First-principles data

## NaNbO3 (P4mm), +1.8% shear strain between [001] and [110]
r2SCAN results
energy relative to the unstrained cell: 0.381 meV/atom
shear stress: 0.567 GPa

## intermetallic Ru7Sn3 (C2/m, #12)
r2SCAN results
density: 11.43 g/cm³
mean distance to the nearest neighbour: 2.618 Å
lattice constant a: 12.99 Å
lattice constant b: 4.506 Å
lattice constant c: 5.443 Å
β of the conventional cell: 104.0 °

## Mn2Cl2BrI (R3m), +0.5% uniaxial strain along [0001]
HSE06 results
net magnetic moment: 1.67 μB/atom

## Ta2MoGe2Si4 (C222, #21)
PBEsol results
formation energy: -0.46 eV/atom

## Pd2Ge (palladium germanide) (P4/nmm, #129), biaxial ε∥ = +1.2%, (001) plane
r2SCAN results
strain normal to the (001) plane: -0.983 %

## MoRu3NiSi7 (molybdenum ruthenium nickel silicide) (Pmm2, #25)
optPBE-vdW results
volume: 15.3 Å³/atom

## CoWSb2 (P63/mmc)
r2SCAN results
volume: 18.3 Å³/atom

## beta-Al2TiO5 (Cmcm), +1% uniaxial strain along [001]
PBEsol results
volume: 10.2 Å³/atom

## intermetallic Ta2WMo6 (C2/m, #12), +2% [001] uniaxial strain
HISS results
theoretical band gap: 0.00 eV

## SrPdPt2O6 (strontium palladium platinum oxide) (Cmmm, #65)
PBEsol results
remark: without LO-TO splitting
highest zone-center phonon frequency: 665 cm-1

## BiNiO3 (bismuth nickel oxide) (Pm-3m, #221)
OFR2 results
density of states within about 0.2 eV of the Fermi level: 0.252 states/eV per atom
energy relative to the R-3c structure: 80.76 meV/atom

## PtCuPTe2 (Cmc2_1, #36)
MACE-MPA-0 (machine-learned potential) results
volume: 22.0 Å³/atom